Formula & System & Functional & Remark & log10[uptake rate on Pt(111) / uptake rate on SiO$_2$] at 250 °C \\
\hline
clean Pt(111) vs. amorphous SiO$_2$ with 4.1 OH/nm² & initial uptake of MoCl5 after the inhibitor bis(dimethylamino)dimethylsilane (100 Pa; a full layer wherever it stays), precursor at 10 Pa & transition-state theory on optB88-vdW//r2SCAN+rVV10 (no better than guessing on published processes) & r2SCAN+rVV10 missed its lab check on sticking probabilities; first steps on ideal surfaces, not a film's selectivity; one patch of a glass that a learned potential made; the slab has a lower form; this approach missed its lab check on selectivity; uptake on Pt(111) may be too high & 6.6 \\